DFT (r2SCAN) gives Sc2ZrAg [P4/mmm] a net spin moment of 0.0 μB per atom.